bilayer of α-In2Se3-type Al2Te3 (fourfold side down) in AbBcA CbBaC stacking, sites lettered from the bottom, anions in capitals by optB86b-vdW (remark: not checked against measurements; rough, as the gap is nearly or fully closed; sensitive to the choice of valence shells) → energy relative to the AbBcA BaAcB stacking 0.30 meV per unit cell, d_int (distance between the layers' facing atomic planes) 3.426 Å